formula; space group; case; theory; remark; result
GaAs; F-43m; Bi on As's site at the As core of the Frank partial of vacancy type, Burgers vector 1/3⟨111⟩, line along ⟨110⟩, fault plane (111), lowest core structure found, one defect per 16.0 Å of line; r²SCAN; -; "nearest-neighbor distance of Bi at the dislocation core, charge state 0 2.69 Å; Loewdin partial charge of the bismuth atom at the dislocation core, for overall defect charge 0 0.25 e; distance of the lowest-energy site from the dislocation core centre, charge state 0 1.4 Å; excess Voronoi volume, in the undecorated dislocation core, of the lowest-energy site for defect charge 0 12.4 %"
clean β-Si₃N₄(0001) surface; -; "surface Si atom (bonded to 3 N, and to N of the adsorbate; 0.2 Å below the adsorbate-free surface's top heavy atom; Si-N 1.63 to 1.78 Å, Si-adsorbate N 1.86 Å) beside intact adsorbed SiH2(NHtBu)2, θ = 0.67 nm⁻²"; PBEsol ΔSCF on r2SCAN+rVV10 geometries; "its lab check passed, but had no case like this; the surface is metastable, as it has a lower form; partly dissociated, with a bond stretched by over 18%; at best metastable, as a reacted form is lower"; "binding energy Eb of the silicon 2p3/2 level with respect to the vacuum level of the surface without adsorbates (calibrated to one measured line) 106.64 eV; Si 2p3/2 binding energy shift relative to the substrate peak -0.08 eV"
NbC; Fm-3m; niobium-site lanthanum; r²SCAN; "not checked against measurements; may not be converged with the cell's size"; heat of solution of lanthanum (references: bulk La and bulk Nb) 4.02 eV
a-InZnO (In:Zn = 1:1); -; O atom (bonded to 2 In and 2 Zn at 2.05 to 2.19 Å), pristine, quenched model 7; r2SCAN with semicore states; "such values missed their lab check; a learned potential made the glass"; NQCC C_Q for ¹⁷O -1.09 MHz
*CH₂CH(CH₂)O + *O → *CH₂CH(CH)O + *OH on Rh(100); -; -; optB88-vdW//rev-vdW-DF2; the same calculation in rev-vdW-DF2 missed its lab check; activation energy relative to the separately adsorbed reactants 1.13 eV
the aqueous cleavage of the Si-N bond of Si(OSiH3)(NH2)2-NHSiH3 (a cluster model of silicon oxynitride) by H2F3⁻; -; 3 further explicit waters, etchant at 1 mol/L, associative path; ωB97M-V/SMD//B3LYP-D4; this method missed its lab check; "G(INT3, adduct) − G(separated reactants) at 25 °C -86.9 kJ/mol; free energy ΔG of the fourth reaction intermediate referenced to infinitely separated reactants (adduct, 25 °C) -40.2 kJ/mol; Gibbs energy of the hydrogen-transfer transition state TS5 referenced to infinitely separated reactants at 25 °C -37.6 kJ/mol; G_rel of the 5th intermediate (adduct, T = 25 °C, referenced to separated reactants) -43.2 kJ/mol; free-energy change at 25 °C on going from the separated reactants to the sixth transition state (cleavage of the Si-N bond) -29.3 kJ/mol; Gibbs free energy of the product complex relative to the separated reactants at 25 °C -104.0 kJ/mol"
gaseous LaCl2(NHMe); -; name: dichloro(methylamido)lanthanum; G0W0@ωB97X-D3(BJ)//ωB97X-D3(BJ); not checked against measurements; "electron binding energy of occupied level 13, numbered downward from the highest with degenerate levels taken together 25.5 eV; electron binding energy of occupied level 14, numbered downward from the highest with degenerate levels taken together 26.5 eV; electron binding energy of occupied level 15, numbered downward from the highest with degenerate levels taken together 26.8 eV; electron binding energy of occupied level 16, numbered downward from the highest with degenerate levels taken together 27.6 eV"
cleavage of adsorbed SiClI₃ into adsorbed SiI₃ and one Cl adatom on the Si-terminated (021) face of TiSi₂ in the C49 structure (lattice constants ordered a < c < b); -; -; harmonic transition-state theory on rev-vdW-DF2; "this method missed its lab check on barriers; the surface itself rearranges; an adsorbate has partly split; the path may rise further; only an estimate, as no saddle converged; further bonds break past the saddle"; log10 kb (s⁻¹ per site, unit coverages) at 300 °C -4.1
alpha-GaN; -; cadmium–sulfur defect pair (Cd_{Ga}–S_{N}), charge state 0; r²SCAN; -; "Bader charge on a single N atom at 2.6 Å from the defect centre -1.58 e; q_Bader(N) averaged over 2 atoms 2.7 Å from the defect center -1.58 e; q_Bader(Ga) averaged over 3 atoms 2.8 Å from the defect center 1.55 e; Bader charge on a single Ga atom at 3.3 Å from the defect centre 1.62 e; q_Bader(Ga) averaged over 2 atoms 3.8 Å from the defect center 1.62 e; Bader charge on a single N atom at 3.9 Å from the defect centre -1.61 e"
HCl-induced Hf–O bond scission in Hf(OH)₃-OSi(OH)₃ (a cluster representing hafnium silicate) in water; -; explicit solvation by 3 extra waters, 1 molar etchant in preassociated form, bond from metal to entering group formed first; PBE0-D3(BJ)/SMD//B3LYP-D4; "this method missed its lab check; includes the metal's uptake of water; the metal may hold too few waters; forms with a further bridge, which can be much lower, were left out"; relative Gibbs energy of TS3 (Hf-O scission, 25 °C, separated reactants = 0) -1.9 kJ/mol
Au_1 on Zn(0001); -; -; r2SCAN+rVV10; this method missed its lab check on barriers; "lowest-barrier direction's hop activation energy 0.118 eV; exchange-mechanism migration barrier of the adatom at the surface 0.696 eV"
aqueous reaction H3PO4 + Si(OH)3(OSi(OH)(OSi(OH)3)2) → Si(OH)(OSi(OH)3)2(OP(O)(OH)2) + Si(OH)4; -; 1 M undissociated species in pure water, implicit solvent only; r2SCAN-D4/SMD//B3LYP-D4; checked against only a few measurements; Gibbs free energy of reaction at 25 °C 2.1 kJ/mol
amorphous In-Ga-Zn oxide (In:Ga:Zn = 2:3:1); -; "O atom (neighbours Ga at 1.82 Å (which has 4 O), Ga at 1.86 Å (4 O), Zn at 1.91 Å (3 O); 3.62 Å from the defect) at an O vacancy (charge 0; the missing O was bonded to 2 Ga and 1 Zn; nearest metals Ga at 0.9 Å, Ga at 2.0 Å, Zn at 2.2 Å, Zn at 2.9 Å and Ga at 3.2 Å)"; r2SCAN with half a core hole; "such values missed their lab check; a learned potential made the glass; includes a lasting rearrangement of the glass"; "defect-induced shift of the same atom's O K-edge onset 0.07 eV; defect-induced shift of the same atom's O K-edge absorption centroid -0.06 eV"
SiC; P6₃mc; C-site Si at the Si core of the basal 90° Shockley partial dislocation, 4H polytype, Burgers vector 1/3⟨1-100⟩, line along ⟨11-20⟩, glide plane (0001), core structure: glide set, with the double-period reconstruction, one defect per 12.3 Å of line; r²SCAN; not checked against measurements; charge transition level ε(+1/0) in the bulk, relative to the VBM 0.07 eV
Ir_i in amorphous Zr₂Al₂O₇; -; q = +1, mean over supercells; r2SCAN+rVV10 on r2SCAN geometries; "not checked against measurements; a learned potential made the glass; a lower path may be missing"; effective migration barrier over 10 Å, measured from the lowest site 3.89 eV
Si(100)-(2×1), with one Br on each dimer atom; -; "C atom (in CH3; bonded to 3 H, and to Si of the surface) of reacted GaMe3 (split into C2H6BrGa (with Br from the slab, with no bond to the surface) and CH3 (on Si)), coverage 0.85 per nm²"; r2SCAN ΔSCF on r2SCAN+rVV10 geometries; "not checked against measurements; other products may be lower"; "EB(C 1s) − EB(C 1s, C bonded to 3 H and Ga in gas-phase GaMe3) -0.61 eV; carbon 1s initial-state core-level shift relative to C bonded to 3 H and Ga in gaseous GaMe3 1.37 eV; final-state (screening) contribution to the C 1s core-level shift relative to C bonded to 3 H and Ga in gaseous GaMe3 -1.98 eV"
clean W(110); -; "surface W atom (bonded to 10 W, and to O of the adsorbate; 0.1 Å above the adsorbate-free surface's top heavy atom) beside intact adsorbed H2O, θ = 0.88 nm⁻²"; r2SCAN+rVV10; -; "W-W bond length (min) 2.75 Å; largest bonded W–W distance 3.18 Å; length of the W-O bond to the adsorbed species 2.26 Å"
amorphous SiBCN with 8 at.% H (Si₂₈B₂₄N₅₄C₈H₁₀ model); -; reaction Si-C + CH3OH → Si-OCH3 + H-C of one molecule with one Si-C bond, at one 1.77 Å bond picked for a low product, with the attacked Si bonded to 2 N and 1 C, and the leaving C to 1 B and 2 Si at angles of 110° and 117° to the bond; rev-vdW-DF2 on r2SCAN+rVV10 geometries; "the same calculation in r2SCAN+rVV10 missed its lab check on reaction energies; the glass is a bond-switching model; other bonds change too; this glass's gap and easiest reactions may be those of defects; the molecule splits at another bond first; the attacked bond doesn't fully break"; net reaction energy E_rxn (reference: molecule in vacuum and empty glass matrix, negative values favorable) -2.90 eV
ZrHfO₄; Pc; tungsten–hydrogen defect pair (W_{Hf}–Hᵢ), polar orthorhombic phase, Hf and Zr in alternate (001) planes, charge -2, spin 1/2, about C1 symmetry, nucleus: Zr with 7 O at 2.05 to 2.22 Å, 3.44 Å from the atom with the most spin; HSE; not checked against measurements; "e²qQ/h (⁹¹Zr) -14.1 MHz; ηQ 0.29"
bare Ru(0001); -; "C atom (bonded to H, 2 C and Co; C-C 1.42 to 1.43 Å, C-Co 2.09 Å; one of 5 alike) of intact adsorbed CoCp2, coverage 0.99 per nm²"; r2SCAN ΔSCF on r2SCAN+rVV10 geometries; "its lab check passed, but had no case like this; may be in another magnetic state; a charge-transfer final state, so the main line may lie higher"; binding energy of the C 1s photoemission line (zero at the Fermi level, calibrated using one measured line) 284.20 eV
gas-phase ligand exchange Rh(hfac)(CO)2 + SiH3N(CH3)2 → Rh(N(CH3)2)(CO)2 + SiH3OC(CF3)(CHC(CF3)(O)); -; hfac: hexafluoroacetylacetonate; ωB97X-D3(BJ); -; "d(Rh-O) for the reacting bond of reactant 1 2.05 Å; BO_Mayer(Rh–O) of the reacting bond in reactant 1 0.74; Rh Hirshfeld charge (first reactant) 0.25 e; r(Si-N) for the reacting bond of reactant 2 1.72 Å; Mayer bond order of the second reactant's reacting silicon–nitrogen bond 1.11; Hirshfeld partial charge on the Si atom of the second reactant 0.34 e"
vitreous Zn₂SiO₄; -; reaction Si-O + H2 → Si-H + H-O of one molecule with one Si-O bond, at one 1.62 Å bond picked for a low transition state, with the attacked Si bonded to 4 O, and the leaving O to 1 Si and 2 Zn at angles of 120° and 141° to the bond, at the transition state; r2SCAN+rVV10; "a learned potential made the glass; other bonds change too; reducing the cations instead may be far more favourable; the attacked bond doesn't fully break"; "distance between the attacked Si and the leaving O 1.69 Å; d(Si–H) between the attacked atom and the attacking atom from the molecule 2.36 Å; distance between the molecule's attacking and transferred hydrogen atoms 1.84 Å; internuclear distance r from the migrating H to the leaving-group O 0.99 Å"
MnCl2(10-14); -; reaction MnH* + Cl* → Mn vacancy + MnHCl(g) at a top Mn atom (originally bonded to 5 Cl), 1.58 nm² cell; HSE06-D3(BJ)//r2SCAN+rVV10; not checked against measurements; desorption energy (E_des) of the etch product 2.70 eV
neutral aqueous hydrolysis of Ge(SiH₃)(OH)₂–SiH₃ (a cluster mimicking SiGe) at the Ge–Si bond; -; no extra explicit waters, [etchant] = 1 mol/L, direct path with no adduct formed; ωB97M-V/SMD//B3LYP-D4; this method missed its lab check; "electronic energy of the entrance-channel complex relative to the separated-reactant asymptote -15.8 kJ/mol; electronic energy of the transition state with respect to the isolated reactants, Ge-O bond forming while Ge-Si breaks with a single H transfer 150.9 kJ/mol; electronic energy change from the isolated reactants to the product complex -37.4 kJ/mol"